Simulation summary

Formula  Case  Method  Remark  Fermi contact hyperfine constant of ⁷⁵As [MHz]  ⁷⁵As anisotropic hyperfine constant b (A∥ = a + 2b) [MHz]
cubic gallium arsenide  Ga_{As}–As_{Ga} complex, charge +1, spin 1/2, about Cs symmetry, nucleus: As with 4 Ga at 2.44 to 2.48 Å, 3.98 Å from the atom with the most spin, mean of 2 alike  hybrid DFT (HSE06)  probably depends on the cell's size; sensitive to the k-mesh; the isotropic part lacks core polarization; in a test radical the isotropic part was over 25% off the all-electron value  46.0  27.0